DFT results

Al₂SnBi₂ in I4/mmm was studied in vdW-DF-cx, where its density of states within about 0.4 eV of the Fermi level equals 0.568 states/eV per atom.
MoNi₃ in P6₃/mmc was studied in r2SCAN+rVV10, where its density of states within about 0.4 eV of the Fermi level equals 1.020 states/eV per atom.
Within WC, AsTe in Fm-3m is found to have a density of states within about 0.4 eV of the Fermi level of 0.520 states/eV per atom.
MoPt2-type WPt₂ was studied in revTPSS, where its density of states within about 0.4 eV of the Fermi level equals 0.528 states/eV per atom.
Within r2SCAN, TaNbS₄ in P-3m1 (superlattice, 1/1 stacking) is found to have a density of states within about 0.4 eV of the Fermi level of 0.489 states/eV per atom.
Within PBEsol, CuIrAl₄ in P4/mmm (superlattice, 1/1 stacking) is found to have a density of states within about 0.4 eV of the Fermi level of 0.417 states/eV per atom.
Experimentally, FeGe (P6/mmm) has an ordered moment of 1.67 μB (hexagonal, for Fe, 4.2 K). hexagonal FeGe in P6/mmm was studied in PBEsol, where its density of states within about 0.4 eV of the Fermi level equals 0.869 states/eV per atom, its spin polarisation near the Fermi level equals -54.08 % and its largest spin moment on one atom equals 1.343 μB.
Within r2SCAN, GePbC in I4₁md (remark: doubtful: the cell's symmetry or starting geometry may have kept it from a lower structure) is found to have a density of states within about 0.4 eV of the Fermi level of 0.423 states/eV per atom.
AuAl in P2₁/m was studied in PBEsol, where its density of states within about 0.4 eV of the Fermi level equals 0.227 states/eV per atom.
CdCoNiIn in F-43m was studied in OFR2 (remark: not the ground state), where its density of states within about 0.4 eV of the Fermi level equals 0.614 states/eV per atom, its spin polarisation near the Fermi level equals -25.78 % and its largest spin moment on one atom equals 1.115 μB.
Cu₂Al₃ in P-3m1 was studied in HSE06, where its density of states within about 0.4 eV of the Fermi level equals 0.213 states/eV per atom.
Within LDA, Ba₂MgCu₃Sb₂P₂ in Pmm2 (superlattice, 1/1 stacking) is found to have a density of states within about 0.4 eV of the Fermi level of 0.197 states/eV per atom.
Cu3Au-type SnNi₃ was studied in PBEsol, where its density of states within about 0.4 eV of the Fermi level equals 0.850 states/eV per atom.
Within SOGGA, SrNi₂Ge in R-3m is found to have a density of states within about 0.4 eV of the Fermi level of 0.637 states/eV per atom.
Within SCAN, BaLa₂O₂ in I4/mmm is found to have a density of states within about 0.4 eV of the Fermi level of 0.905 states/eV per atom.
TiNbMoRu₄Ag in P4mm (superlattice, 2/2 stacking) was studied in LDA, where its density of states within about 0.4 eV of the Fermi level equals 0.600 states/eV per atom.
TaSeS in P3m1 (superlattice, 3/3 stacking) was studied in rev-vdW-DF2, where its density of states within about 0.4 eV of the Fermi level equals 0.485 states/eV per atom.
Cr₃Mo₃Ge₂ in R32 (superlattice, 1/1 stacking) was studied in PBEsol, where its density of states within about 0.4 eV of the Fermi level equals 0.675 states/eV per atom, its shear modulus (Hill average) equals 128.1 GPa, its Young's modulus (Hill average) equals 328.5 GPa, its highest zone-centre vibration of the computed cell equals 283.7 cm⁻¹, its Poisson's ratio (Hill average) equals 0.282 and its longitudinal speed of sound in a polycrystal equals 6.769 km/s.
MnIr₂Co in P4/mmm was studied in PBEsol+SOC, where its density of states within about 0.4 eV of the Fermi level equals 1.098 states/eV per atom, its largest spin moment on one atom equals 2.399 μB and its largest orbital moment on one atom, in size equals 0.058 μB.
Within PBEsol, BaSrNi₂Zn₂Si₂Ge₂ in C222 (superlattice, 1/1 stacking) is found to have a density of states within about 0.4 eV of the Fermi level of 0.454 states/eV per atom.
Within SG4, Nb₆TlIn in P-4m2 (superlattice, 2/2 stacking) is found to have a density of states within about 0.4 eV of the Fermi level of 1.278 states/eV per atom.
copper in P6/mmm was studied in vdW-DF-C09, where its density of states within about 0.4 eV of the Fermi level equals 0.301 states/eV per atom.
NbTiMoCo in P4mm was studied in WC, where its density of states within about 0.4 eV of the Fermi level equals 0.934 states/eV per atom.
Ti₃Zn in Pm-3m was studied in PBEsol, where its density of states within about 0.4 eV of the Fermi level equals 1.169 states/eV per atom.
CaIrPtSiGe in Pmm2 (superlattice, 1/1 stacking) was studied in HSE12s, where its density of states within about 0.4 eV of the Fermi level equals 0.287 states/eV per atom.
HfZrTi2Ge2 in P21/m (2 + 2 superlattice) was studied in WC, where its density of states within about 0.4 eV of the Fermi level equals 0.806 states/eV per atom.
Within PBEsol, Mn₂CoRhZn₄ in P4/mmm (superlattice, 2/2 stacking) is found to have a density of states within about 0.4 eV of the Fermi level of 0.654 states/eV per atom, a spin polarisation near the Fermi level of -46.72 %, a largest spin moment on one atom of 3.460 μB, a magnetocrystalline anisotropy (positive for an easy axis) of 0.019 meV/atom, a magnetocrystalline anisotropy per volume (positive for an easy axis) of 0.236 MJ/m³ and an orbital moment of the most magnetic element of 0.017 μB.
Ga₂AlBP₃Sb in P3m1 (superlattice, 1/1 stacking) was studied in PBEsol, where its density of states within about 0.4 eV of the Fermi level equals 0.161 states/eV per atom.
Zr₄C₃S in Cmmm was studied in PBEsol, where its density of states within about 0.4 eV of the Fermi level equals 0.289 states/eV per atom.
AgCO₃ in R-3c was studied in AM05, where its density of states within about 0.4 eV of the Fermi level equals 0.477 states/eV per atom.
Within OFR2, CsRbCd₂SbBi in Pmm2 (superlattice, 1/1 stacking) (remark: doubtful: the k-mesh, or the interpolation on it, may be too coarse) is found to have a density of states within about 0.4 eV of the Fermi level of 0.133 states/eV per atom.
Within AM05, CrB-type YGe is found to have a density of states within about 0.4 eV of the Fermi level of 0.517 states/eV per atom.